thallium silver scandium selenide (Tl2Ag3ScSe4) in P4_2/nnm was studied in r²SCAN+rVV10, where its formation energy per atom equals -0.66 eV/atom.